Task: estimate the r2SCAN result for the (201) facet of AgHF<sub>2</sub> (silver hydrogen difluoride) (Pa-3) (remark: perhaps lowered by a distortion).
Answer: γ<sub>surf</sub> 0.21 J/m^2

Q: What does r2SCAN give for TiNb5C3 (P31m)?
A: The D<sub>calc</sub> is 7.27 g/cc, the formation energy with respect to competing phases is 23 meV/atom, the cohesive energy per atom is 7.24 eV per atom and the electronic density of states at the Fermi level N(E<sub>F</sub>) is 0.49 per eV per atom.

Task: estimate the r2SCAN result for NaNbN<sub>2</sub> (R-3m).
Answer: bulk modulus B 143 GPa

Task: estimate the r2SCAN result for AgMg4V3O12 (I-42d).
Answer: magnetic moment 0.00 Bohr magnetons per atom

Task: estimate the r2SCAN result for MgRu8Ga23 (Cm).
Answer: bulk modulus B 119 GPa

Q: What does r2SCAN give for Cu in dilute solid solution in zirconium tin carbide MAX phase?
A: The copper heat of solution is 0.68 eV, the ΔH<sub>sol</sub>(Cu) at saturation is 0.71 eV, the lattice volume change per dissolved copper atom is -2.9 Å3 and the change in heat of solution ΔH<sub>sol</sub> on going from the elemental reference to saturation is 0.03 eV.

Q: What does r2SCAN+rVV10 give for NaInHfTeSe6 (C2)?
A: The magnetic moment is 0.00 Bohr magnetons per atom.

Q: What does r2SCAN+rVV10 give for InAlOTe<sub>2</sub> (Cm)?
A: The D<sub>calc</sub> is 4.64 g/cc, the formation energy with respect to competing phases is 426 meV/atom and the cohesive energy per atom is 3.84 eV per atom.

Task: estimate the PBEsol result for Ni<sub>3</sub>Al<sub>2</sub>Sb<sub>2</sub> (R-3m).
Answer: shear modulus of elasticity 34 GPa and elastic modulus 87 GPa

Task: estimate the r2SCAN result for Y2AsN (Pnma).
Answer: cell volume per atom 20.4 Å³/atom

Task: estimate the RPBE result for the (001) surface of NaYIr4Si4 (P4/mmm).
Answer: CO adsorption energy (RPBE) -0.21 eV

Q: What does r2SCAN+rVV10 give for the (101) surface of cristobalite-like GeSe2 (I-42d)?
A: The γ<sub>surf</sub> is 0.55 J/m^2.